Simulation summary

When a (110) slab of Pd₄Pt₄Fe (I4/mmm, tetragonal) (5.8 Å film) is calculated with GGA-PBEsol, the calculated band-gap energy is 0.00 eV.